formula, space group, case, method, remark, result
H-phase Ti₂CS, -, "(11-20) slab, 7.9 Å film", DFT (r2SCAN), -, density of states within about 0.2 eV of the Fermi level 0.465 states/eV per atom
Al3 As4 Ga1, Pm, "point defect In_Ga, 1 in 4", DFT-PBE, -, substitution energy 0.3 eV
In5AlN6, P3m1, "Sn substituting for In (site 4 of 5), 6.67% Sn", DFT-PBEsol, -, lattice constant a 3.460 Å; lattice constant c 16.95 Å; mean distance from the doped site to its 4 nearest neighbours 2.078 Å; change in volume per atom 0.393 %
Si2 Sn1, P3m1, "(11-20) slab, 4.1 Å film, hydrogen-capped", r2SCAN+D3(BJ), -, ionization energy 5.2 eV
hcp Ir, -, "(10-10) slab, 7.1 Å film", PET-OMat-S (machine-learned potential), -, surface energy 2.2 J/m2
CuPt-ordered InGaAs₂, -, "(11-20) slab, 10.6 Å film", DFT (LDA), -, electron affinity 4.2 eV
As3 Ga1 In2, P3m1, "(11-20) slab, 4.3 Å film", DFT (r2SCAN), -, surface energy 0.5 J/m2
CaMgGe, F-43m, -, DFT (r2SCAN), -, elastic constant C44 25.50 GPa; Poisson's ratio (Hill average) 0.214; longitudinal speed of sound in a polycrystal 5.445 km/s; transverse speed of sound in a polycrystal 3.283 km/s; elastic Debye temperature 366.1 K
Al1 Li1 Ni4 Se8, I-4m2, "point defect Se_Ni×, 28-atom cell", DFT (r2SCAN), -, density of states within about 0.4 eV of the Fermi level 0.631 states/eV per atom
C54 TiSi₂, Fddd, "(001) slab, 4.3 Å film", DFT-PBE, -, mean distance to the nearest neighbour 2.490 Å; distance between the film's outermost nuclei 2.235 Å; shortest distance between two atoms 2.455 Å
Bi4 Ge1 Se8 Sn1, Cm, "isolated sheet, 2 layers", PET-OMAD-S+D3(BJ) (machine-learned potential), -, cleavage energy 0.7 J/m2
Ge3 N8 Si3, C2, "point defect In_Ge (site 2 of 2), 1 in 6", MACE-MPA-0 (machine-learned potential), -, substitution energy 1.9 eV
Ba2 Co1 O4, Pnma, "point defect V_O× (5-fold site), 28-atom cell", PBE+U, not the ground state, net spin moment of the cell 18 μB; largest spin moment on one atom 3.126 μB
Pd2As3P, P1, -, PET-OMat-S (machine-learned potential), -, transverse speed of sound in a polycrystal 2.340 km/s; elastic Debye temperature 288.0 K
Ge1 O8 Si2 Sn1, Cmmm, "point defect V_Si×, 24-atom cell, from the pure elements", PW91, -, formation energy 13.1 eV
Bi3SbSeTe5, Cm, -, DFT-PBEsol, -, lowest optical phonon at the zone centre (negative if imaginary) 34.01 cm⁻¹